{"formula": "LaFe₂Ge₂", "sg": "I4/mmm", "case": "-0.8% uniaxial strain parallel to [100]", "xc": "DFT-HSE06", "softest optical mode frequency at q = 0 (negative if unstable) [cm-1]": 103.7}
{"formula": "Mn2N", "sg": "P63/mmc", "case": "+3.6% biaxial strain in the (0001) plane, other dimensions held", "xc": "DFT-HSE06", "softest optical mode frequency at q = 0 (negative if unstable) [cm-1]": 152.2}
{"formula": "TiIrZnAl", "sg": "F-43m", "xc": "PET-OMat-S (machine-learned potential)", "softest optical mode frequency at q = 0 (negative if unstable) [cm-1]": 112.7, "Tr(κL)/3 at 300 K [W/mK]": 5.680, "average lattice thermal conductivity of the isotopically pure crystal at 300 K [W/mK]": 5.770}
{"formula": "Ti₂WC₂Si", "sg": "P3m1", "xc": "PET-MAD-S 1.6 (machine-learned potential)", "softest optical mode frequency at q = 0 (negative if unstable) [cm-1]": 72.80}
{"formula": "LuScAs₂O₈", "sg": "I4̄m2", "xc": "DFT-HSE06", "softest optical mode frequency at q = 0 (negative if unstable) [cm-1]": 103.6}
{"formula": "ScIn2S4Br", "sg": "C2/m", "case": "on the lattice of ScBi2S4Br", "xc": "DFT-PBEsol", "remark": "doubtful: it relaxed to a cell whose proportions differ from the given one's by over 8%", "softest optical mode frequency at q = 0 (negative if unstable) [cm-1]": -119.9}
{"formula": "Ni3Sn", "sg": "I4/mmm", "case": "-1% biaxial strain in the (110) plane", "xc": "DFT-r2SCAN", "softest optical mode frequency at q = 0 (negative if unstable) [cm-1]": 164.1}
{"formula": "In₂Al₂N₃As", "sg": "Pmm2", "case": "fixed Ga₂Al₂N₃As cell", "xc": "SevenNet-l3i5 (machine-learned potential)", "remark": "doubtful: it relaxed to a cell whose proportions differ from the given one's by over 8%", "softest optical mode frequency at q = 0 (negative if unstable) [cm-1]": 48.11}
{"formula": "Pb₃CdSn₂S₆", "sg": "C2/m", "xc": "SevenNet-l3i5 (machine-learned potential)", "softest optical mode frequency at q = 0 (negative if unstable) [cm-1]": 28.49}
{"formula": "BaSn₂N₂", "sg": "R3̄m", "xc": "rev-vdW-DF2", "softest optical mode frequency at q = 0 (negative if unstable) [cm-1]": 64.13}
{"formula": "Sr₂Ni₃", "sg": "P3̄m1", "xc": "PET-OMat-S (machine-learned potential)", "softest optical mode frequency at q = 0 (negative if unstable) [cm-1]": 56.73}
{"formula": "B19 NbPt", "case": "applied [010]–[001] shear of +3.6%", "xc": "DFT-PBEsol", "softest optical mode frequency at q = 0 (negative if unstable) [cm-1]": 89.57}